Relaxed structures from a DFT study of Os on Au's site at the 1/2⟨110⟩ 60° dislocation in Au (Fm-3m)

They can include metastable forms and reference structures, such as a clean host or a free molecule. Learned potentials proposed many of the starting structures, and made any amorphous part.

The defect in the dipole's cell (Au629Os), relaxed in PBEsol with the first 426 atoms held:
630
Lattice="43.9403 0 -0.7218 1.2405 28.2963 0.7132 0 0 8.6613" pbc="T T T"
Au 20.598 1.246 -0.286
Au 27.482 3.318 -0.309
Au 32.586 3.256 -0.284
Au 22.343 3.484 -0.265
Au 42.462 10.467 -0.264
Au 44.093 12.923 -0.321
Au 37.706 3.279 -0.156
Au 29.203 5.614 -0.243
Au 34.266 5.583 -0.192
Au 24.117 5.735 -0.234
Au 30.933 7.942 -0.177
Au 25.957 8.037 -0.189
Au 40.888 8.031 -0.162
Au 41.219 1.049 -0.068
Au 39.33 5.637 -0.109
Au 35.922 7.942 -0.146
Au 42.842 3.41 -0.025
Au 19.93 20.302 0.224
Au 3.418 10.666 0.269
Au 1.867 8.208 0.388
Au 1.799 15.387 0.369
Au 20.11 27.293 0.397
Au 0.494 5.775 0.713
Au 44.384 24.811 0.692
Au 2.457 1.239 0.805
Au 4.097 3.591 0.917
Au 23.183 1.144 1.118
Au 7.662 1.351 1.085
Au 30.035 3.273 1.136
Au 18.012 1.334 1.193
Au 12.848 1.4 1.218
Au 35.143 3.259 1.212
Au 24.919 3.391 1.15
Au 19.751 3.582 1.217
Au 31.735 5.588 1.218
Au 26.666 5.664 1.198
Au 21.545 5.822 1.233
Au 5.761 5.899 1.224
Au 43.357 8.107 1.224
Au 40.011 10.398 1.245
Au 41.647 12.837 1.196
Au 43.294 15.285 1.17
Au 38.634 0.983 1.28
Au 9.334 3.659 1.262
Au 14.542 3.7 1.284
Au 36.798 5.597 1.295
Au 16.305 5.97 1.303
Au 33.429 7.931 1.283
Au 28.44 7.978 1.257
Au 38.409 7.977 1.301
Au 23.492 8.119 1.263
Au 18.646 8.322 1.307
Au 25.274 10.454 1.323
Au 43.805 1.14 1.448
Au 40.27 3.332 1.357
Au 41.872 5.698 1.374
Au 11.007 5.981 1.366
Au 9.122 8.33 1.445
Au 13.89 8.419 1.369
Au 20.42 10.669 1.357
Au 15.572 10.831 1.417
Au 22.11 13.006 1.426
Au 10.721 10.801 1.496
Au 12.356 13.234 1.533
Au 17.24 13.196 1.471
Au 18.917 15.545 1.533
Au 4.005 22.616 1.545
Au 2.067 27.171 1.468
Au 5.866 10.718 1.619
Au 7.485 13.149 1.627
Au 9.132 15.587 1.625
Au 14.023 15.634 1.564
Au 20.619 17.889 1.6
Au 10.79 18.008 1.618
Au 15.715 18.008 1.606
Au 7.477 20.34 1.625
Au 12.456 20.394 1.639
Au 9.081 22.722 1.625
Au 5.604 24.982 1.56
Au 7.237 27.334 1.633
Au 4.296 8.295 1.67
Au 4.246 15.476 1.737
Au 5.88 17.917 1.686
Au 2.531 20.204 1.712
Au 17.445 20.357 1.665
Au 14.144 22.739 1.703
Au 19.211 22.674 1.725
Au 10.732 25.063 1.705
Au 0.971 10.565 1.813
Au 2.598 13.026 1.765
Au 0.98 17.745 1.847
Au 20.953 24.951 1.775
Au 15.841 25.058 1.786
Au 22.688 27.201 1.808
Au 12.407 27.382 1.825
Au 17.54 27.356 1.858
Au 43.414 27.073 2.108
Au 1.488 3.501 2.22
Au 3.093 5.848 2.314
Au 5.052 1.319 2.366
Au 20.598 1.246 2.601
Au 10.262 1.38 2.627
Au 27.482 3.318 2.578
Au 32.586 3.256 2.603
Au 22.343 3.484 2.622
Au 6.723 3.623 2.591
Au 29.203 5.614 2.644
Au 42.462 10.467 2.623
Au 44.093 12.923 2.566
Au 44.024 20.101 2.555
Au 15.429 1.388 2.66
Au 37.706 3.279 2.731
Au 11.938 3.695 2.737
Au 17.148 3.66 2.698
Au 34.266 5.583 2.695
Au 24.117 5.735 2.653
Au 18.942 5.908 2.709
Au 30.933 7.942 2.711
Au 35.922 7.942 2.741
Au 25.957 8.037 2.698
Au 40.888 8.031 2.725
Au 21.054 8.219 2.725
Au 41.219 1.049 2.819
Au 39.33 5.637 2.779
Au 8.383 5.939 2.796
Au 13.651 5.997 2.784
Au 11.514 8.386 2.846
Au 16.263 8.397 2.781
Au 22.843 10.556 2.78
Au 17.998 10.77 2.828
Au 42.842 3.41 2.863
Au 13.146 10.839 2.897
Au 19.678 13.114 2.891
Au 14.798 13.238 2.943
Au 1.439 22.538 2.922
Au 3.031 24.902 2.941
Au 6.713 8.3 2.967
Au 8.297 10.752 2.992
Au 9.92 13.196 3.019
Au 11.576 15.624 3.033
Au 16.472 15.608 2.99
Au 18.173 17.963 3.049
Au 6.548 22.679 3.028
Au 4.653 27.264 2.984
Au 5.044 13.1 3.134
Au 6.69 15.538 3.118
Au 8.333 17.971 3.086
Au 13.252 18.023 3.052
Au 4.998 20.283 3.091
Au 19.93 20.302 3.111
Au 9.963 20.378 3.069
Au 14.952 20.387 3.098
Au 11.613 22.74 3.112
Au 8.168 25.039 3.072
Au 3.418 10.666 3.156
Au 3.428 17.845 3.199
Au 16.676 22.719 3.165
Au 18.393 25.019 3.232
Au 13.289 25.069 3.204
Au 9.827 27.364 3.191
Au 1.867 8.208 3.275
Au 1.799 15.387 3.256
Au 20.11 27.293 3.284
Au 14.975 27.384 3.3
Au 0.494 5.775 3.6
Au 44.384 24.811 3.579
Au 2.457 1.239 3.692
Au 4.097 3.591 3.804
Au 23.183 1.144 4.005
Au 7.662 1.351 3.972
Au 30.035 3.273 4.023
Au 24.919 3.391 4.037
Au 18.012 1.334 4.08
Au 12.848 1.4 4.105
Au 35.143 3.259 4.099
Au 19.751 3.582 4.104
Au 9.334 3.659 4.149
Au 31.735 5.588 4.105
Au 26.666 5.664 4.085
Au 21.545 5.822 4.12
Au 5.761 5.899 4.111
Au 28.44 7.978 4.144
Au 43.357 8.107 4.111
Au 40.011 10.398 4.132
Au 41.647 12.837 4.083
Au 43.294 15.285 4.057
Au 38.634 0.983 4.167
Au 40.27 3.332 4.244
Au 14.542 3.7 4.171
Au 36.798 5.597 4.182
Au 16.305 5.97 4.191
Au 33.429 7.931 4.17
Au 38.409 7.977 4.188
Au 23.492 8.119 4.15
Au 18.646 8.322 4.194
Au 25.274 10.454 4.21
Au 20.42 10.669 4.245
Au 43.805 1.14 4.335
Au 41.872 5.698 4.261
Au 11.007 5.981 4.253
Au 9.122 8.33 4.332
Au 13.89 8.419 4.257
Au 15.572 10.831 4.304
Au 22.11 13.006 4.313
Au 10.721 10.801 4.383
Au 12.356 13.234 4.42
Au 17.24 13.196 4.358
Au 18.917 15.545 4.42
Au 4.005 22.616 4.433
Au 5.604 24.982 4.447
Au 2.067 27.171 4.355
Au 5.866 10.718 4.506
Au 7.485 13.149 4.514
Au 9.132 15.587 4.512
Au 14.023 15.634 4.451
Au 20.619 17.889 4.487
Au 10.79 18.008 4.505
Au 15.715 18.008 4.493
Au 7.477 20.34 4.512
Au 12.456 20.394 4.526
Au 9.081 22.722 4.512
Au 7.237 27.334 4.52
Au 4.296 8.295 4.557
Au 4.246 15.476 4.624
Au 5.88 17.917 4.573
Au 2.531 20.204 4.599
Au 17.445 20.357 4.552
Au 14.144 22.739 4.59
Au 19.211 22.674 4.612
Au 10.732 25.063 4.592
Au 0.971 10.565 4.7
Au 2.598 13.026 4.652
Au 0.98 17.745 4.734
Au 20.953 24.951 4.662
Au 15.841 25.058 4.673
Au 22.688 27.201 4.695
Au 12.407 27.382 4.712
Au 17.54 27.356 4.746
Au 43.414 27.073 4.996
Au 1.488 3.501 5.107
Au 3.093 5.848 5.201
Au 5.052 1.319 5.253
Au 44.024 20.101 5.442
Au 20.598 1.246 5.488
Au 10.262 1.38 5.514
Au 15.429 1.388 5.547
Au 27.482 3.318 5.465
Au 32.586 3.256 5.49
Au 22.343 3.484 5.51
Au 6.723 3.623 5.478
Au 29.203 5.614 5.531
Au 24.117 5.735 5.54
Au 42.462 10.467 5.51
Au 44.093 12.923 5.453
Au 37.706 3.279 5.618
Au 11.938 3.695 5.624
Au 17.148 3.66 5.586
Au 34.266 5.583 5.582
Au 18.942 5.908 5.596
Au 30.933 7.942 5.598
Au 35.922 7.942 5.628
Au 25.957 8.037 5.586
Au 40.888 8.031 5.612
Au 21.054 8.219 5.612
Au 41.219 1.049 5.706
Au 39.33 5.637 5.666
Au 8.383 5.94 5.683
Au 13.651 5.997 5.671
Au 11.514 8.386 5.733
Au 16.263 8.397 5.668
Au 22.843 10.556 5.667
Au 17.998 10.77 5.715
Au 42.842 3.41 5.75
Au 13.145 10.839 5.784
Au 19.678 13.114 5.778
Au 14.798 13.238 5.83
Au 1.439 22.538 5.809
Au 3.031 24.902 5.828
Au 6.713 8.3 5.855
Au 8.297 10.752 5.879
Au 9.92 13.196 5.906
Au 11.576 15.624 5.92
Au 16.472 15.608 5.877
Au 13.252 18.023 5.939
Au 18.173 17.963 5.936
Au 6.548 22.679 5.916
Au 4.653 27.264 5.871
Au 3.418 10.666 6.043
Au 5.044 13.1 6.021
Au 6.69 15.538 6.005
Au 8.333 17.971 5.973
Au 4.998 20.283 5.978
Au 19.93 20.302 5.998
Au 9.963 20.378 5.956
Au 14.952 20.387 5.985
Au 11.613 22.74 5.999
Au 8.168 25.039 5.959
Au 1.799 15.387 6.143
Au 3.428 17.845 6.086
Au 16.676 22.719 6.052
Au 18.393 25.019 6.119
Au 13.289 25.069 6.091
Au 9.827 27.364 6.078
Au 1.867 8.208 6.162
Au 20.11 27.293 6.171
Au 14.975 27.384 6.187
Au 0.494 5.775 6.487
Au 44.384 24.811 6.466
Au 2.457 1.239 6.579
Au 4.097 3.591 6.692
Au 23.183 1.144 6.893
Au 7.662 1.351 6.859
Au 30.035 3.273 6.91
Au 24.919 3.391 6.925
Au 43.294 15.285 6.944
Au 18.012 1.334 6.968
Au 12.848 1.4 6.992
Au 35.143 3.259 6.987
Au 19.751 3.582 6.991
Au 9.334 3.659 7.037
Au 31.735 5.588 6.992
Au 26.666 5.664 6.973
Au 21.545 5.822 7.007
Au 5.761 5.899 6.998
Au 28.44 7.978 7.031
Au 23.492 8.119 7.038
Au 43.357 8.107 6.999
Au 40.011 10.398 7.019
Au 41.647 12.837 6.971
Au 38.634 0.983 7.053
Au 40.27 3.332 7.131
Au 14.542 3.7 7.058
Au 36.798 5.597 7.069
Au 41.872 5.698 7.149
Au 11.007 5.981 7.14
Au 16.305 5.97 7.078
Au 33.429 7.931 7.057
Au 38.409 7.977 7.075
Au 18.646 8.322 7.081
Au 13.89 8.419 7.144
Au 25.274 10.454 7.098
Au 20.42 10.669 7.131
Au 43.805 1.14 7.223
Au 9.122 8.33 7.219
Au 15.572 10.831 7.191
Au 22.11 13.006 7.2
Au 17.24 13.196 7.245
Au 2.067 27.171 7.242
Au 10.721 10.801 7.27
Au 12.356 13.234 7.307
Au 18.917 15.545 7.307
Au 14.023 15.634 7.338
Au 4.005 22.616 7.32
Au 5.604 24.982 7.334
Au 4.296 8.295 7.444
Au 5.866 10.718 7.393
Au 7.485 13.149 7.402
Au 9.132 15.587 7.399
Au 20.619 17.889 7.374
Au 10.79 18.008 7.392
Au 15.715 18.008 7.38
Au 7.477 20.34 7.399
Au 12.456 20.394 7.413
Au 17.445 20.357 7.439
Au 9.081 22.722 7.399
Au 7.237 27.334 7.407
Au 2.598 13.026 7.539
Au 4.246 15.476 7.511
Au 5.88 17.917 7.461
Au 2.531 20.204 7.486
Au 14.144 22.739 7.477
Au 19.211 22.674 7.499
Au 20.953 24.951 7.549
Au 10.732 25.063 7.479
Au 0.971 10.565 7.586
Au 0.98 17.745 7.621
Au 15.841 25.058 7.56
Au 22.688 27.201 7.582
Au 12.407 27.382 7.599
Au 17.54 27.356 7.633
Au 43.414 27.073 7.883
Au 1.488 3.502 7.994
Au 5.052 1.319 8.14
Au 3.093 5.848 8.088
Au 44.024 20.101 8.33
Au 10.262 1.38 8.401
Au 15.429 1.388 8.434
Au 6.723 3.623 8.365
Au 11.938 3.695 8.511
Au 17.148 3.66 8.472
Au 18.942 5.908 8.483
Au 21.054 8.219 8.499
Au 8.383 5.939 8.569
Au 13.651 5.997 8.558
Au 11.514 8.386 8.62
Au 16.263 8.397 8.555
Au 22.843 10.556 8.554
Au 17.998 10.77 8.602
Au 6.713 8.3 8.741
Au 13.146 10.839 8.671
Au 19.678 13.114 8.665
Au 14.798 13.238 8.717
Au 1.439 22.538 8.695
Au 3.031 24.902 8.715
Au 8.297 10.752 8.766
Au 9.92 13.196 8.793
Au 11.576 15.624 8.807
Au 16.472 15.608 8.764
Au 13.252 18.023 8.826
Au 18.173 17.963 8.823
Au 9.963 20.378 8.843
Au 6.548 22.679 8.802
Au 8.168 25.039 8.846
Au 4.653 27.264 8.757
Au 5.044 13.1 8.908
Au 6.69 15.538 8.892
Au 8.333 17.971 8.86
Au 4.998 20.283 8.865
Au 14.952 20.387 8.872
Au 11.613 22.74 8.886
Au 16.676 22.719 8.939
Au 3.428 17.845 8.973
Au 18.393 25.019 9.006
Au 13.289 25.069 8.977
Au 9.827 27.364 8.965
Au 14.975 27.384 9.074
Au 30.899 0.94 -0.379
Au 25.766 1.048 -0.36
Au 36.042 0.954 -0.276
Au 37.557 10.346 -0.156
Au 39.202 12.779 -0.185
Au 40.848 15.216 -0.2
Au 42.472 17.649 -0.218
Au 32.636 10.307 -0.125
Au 27.719 10.379 -0.127
Au 29.421 12.736 -0.066
Au 34.314 12.702 -0.101
Au 35.975 15.12 -0.082
Au 37.605 17.568 -0.055
Au 24.543 12.895 -0.036
Au 31.097 15.108 -0.014
Au 26.22 15.237 0.035
Au 32.756 17.508 0.02
Au 39.171 20.024 -0.025
Au 21.355 15.453 0.074
Au 27.904 17.583 0.099
Au 23.054 17.792 0.144
Au 34.361 19.943 0.057
Au 29.674 19.951 0.118
Au 32.179 22.249 0.094
Au 37.494 22.384 0.136
Au 24.856 20.129 0.2
Au 26.909 22.438 0.215
Au 33.908 24.603 0.185
Au 28.716 24.679 0.223
Au 21.757 22.604 0.271
Au 39.147 24.7 0.325
Au 23.526 24.861 0.303
Au 30.45 26.927 0.261
Au 35.597 26.934 0.293
Au 25.274 27.101 0.324
Au 40.816 27 0.545
Au 42.771 22.469 0.581
Au 33.463 0.938 1.093
Au 28.339 0.974 1.062
Au 30.174 10.326 1.317
Au 35.098 10.316 1.31
Au 36.758 12.732 1.307
Au 38.409 15.168 1.307
Au 40.028 17.602 1.319
Au 41.593 20.025 1.275
Au 31.868 12.701 1.364
Au 26.978 12.799 1.392
Au 33.534 15.109 1.395
Au 35.173 17.529 1.433
Au 28.653 15.143 1.456
Au 23.787 15.343 1.5
Au 30.316 17.49 1.521
Au 32.021 19.875 1.522
Au 36.754 19.994 1.488
Au 25.48 17.683 1.567
Au 27.282 20.029 1.61
Au 34.851 22.335 1.56
Au 29.53 22.359 1.624
Au 31.333 24.589 1.627
Au 22.402 20.223 1.658
Au 40.107 22.42 1.69
Au 24.32 22.521 1.693
Au 36.524 24.656 1.66
Au 26.113 24.767 1.708
Au 33.018 26.914 1.701
Au 27.864 27.005 1.728
Au 38.2 26.966 1.83
Au 41.769 24.728 1.988
Au 30.898 0.938 2.508
Au 25.767 1.049 2.526
Au 36.041 0.954 2.611
Au 37.556 10.348 2.731
Au 39.202 12.778 2.702
Au 40.849 15.215 2.687
Au 42.474 17.649 2.67
Au 32.637 10.306 2.76
Au 27.719 10.376 2.761
Au 29.42 12.727 2.823
Au 34.313 12.709 2.786
Au 35.969 15.13 2.8
Au 37.593 17.573 2.827
Au 24.541 12.895 2.851
Au 31.098 15.088 2.876
Au 26.217 15.234 2.923
Au 32.748 17.489 2.924
Au 39.172 20.023 2.862
Au 21.356 15.453 2.962
Au 27.894 17.579 2.987
Au 23.056 17.793 3.032
Au 29.667 19.931 3.023
Au 34.369 19.935 2.974
Au 32.212 22.294 3.019
Au 37.481 22.379 3.019
Au 24.852 20.128 3.083
Au 26.908 22.435 3.1
Au 33.918 24.613 3.071
Au 28.723 24.679 3.108
Au 30.451 26.93 3.146
Au 21.754 22.604 3.158
Au 39.14 24.696 3.211
Au 23.525 24.862 3.19
Au 35.598 26.934 3.18
Au 25.273 27.102 3.211
Au 40.814 26.998 3.432
Au 42.773 22.468 3.467
Au 33.462 0.938 3.981
Au 28.339 0.973 3.952
Au 30.174 10.325 4.205
Au 35.099 10.315 4.196
Au 36.758 12.736 4.192
Au 38.408 15.169 4.191
Au 40.026 17.602 4.202
Au 41.592 20.025 4.164
Au 31.869 12.696 4.253
Au 26.978 12.799 4.28
Au 28.653 15.144 4.345
Au 33.533 15.11 4.295
Au 35.173 17.527 4.327
Au 23.788 15.343 4.388
Au 30.319 17.49 4.393
Au 36.751 19.993 4.383
Au 25.481 17.685 4.457
Au 32.014 19.885 4.471
Au 27.28 20.03 4.501
Au 22.403 20.223 4.548
Au 34.852 22.337 4.452
Au 29.521 22.363 4.494
Au 31.333 24.59 4.522
Au 36.523 24.656 4.549
Au 40.11 22.421 4.575
Au 24.319 22.521 4.577
Au 26.114 24.767 4.593
Au 33.017 26.912 4.589
Au 27.863 27.006 4.614
Au 38.199 26.965 4.717
Au 41.771 24.727 4.874
Au 30.899 0.938 5.394
Au 25.766 1.049 5.413
Au 36.042 0.954 5.498
Au 32.637 10.305 5.648
Au 37.556 10.349 5.617
Au 27.719 10.377 5.65
Au 39.202 12.779 5.589
Au 40.848 15.216 5.574
Au 42.471 17.649 5.556
Au 29.421 12.733 5.712
Au 34.314 12.703 5.67
Au 24.543 12.896 5.739
Au 35.976 15.122 5.685
Au 37.604 17.569 5.71
Au 39.169 20.023 5.746
Au 31.097 15.101 5.765
Au 26.221 15.238 5.811
Au 21.355 15.453 5.849
Au 32.752 17.51 5.83
Au 27.906 17.587 5.873
Au 23.054 17.792 5.919
Au 34.356 19.948 5.889
Au 29.672 19.964 5.931
Au 32.162 22.254 5.941
Au 37.495 22.383 5.903
Au 24.856 20.129 5.969
Au 26.908 22.438 5.988
Au 21.756 22.604 6.045
Au 33.908 24.602 5.955
Au 28.715 24.68 5.995
Au 30.449 26.928 6.033
Au 39.146 24.698 6.098
Au 23.526 24.861 6.077
Au 35.598 26.935 6.066
Au 25.274 27.101 6.098
Au 40.816 26.999 6.318
Au 42.774 22.468 6.356
Au 28.339 0.972 6.838
Au 33.463 0.938 6.868
Au 41.59 20.025 7.049
Au 30.175 10.327 7.092
Au 35.099 10.315 7.083
Au 31.868 12.699 7.139
Au 36.759 12.731 7.081
Au 38.409 15.168 7.08
Au 40.028 17.602 7.092
Au 26.981 12.808 7.167
Au 33.538 15.095 7.174
Au 28.667 15.174 7.231
Au 35.201 17.503 7.206
Au 23.788 15.343 7.274
Au 30.342 17.548 7.287
Au 25.48 17.683 7.342
Os 32.012 19.848 7.326
Au 36.764 19.99 7.266
Au 34.894 22.354 7.337
Au 27.269 20.03 7.388
Au 22.406 20.223 7.433
Au 29.532 22.378 7.394
Au 31.334 24.603 7.407
Au 36.529 24.664 7.436
Au 40.11 22.421 7.463
Au 24.32 22.52 7.465
Au 26.113 24.766 7.482
Au 33.022 26.914 7.477
Au 27.863 27.008 7.502
Au 38.201 26.966 7.604
Au 41.772 24.728 7.761
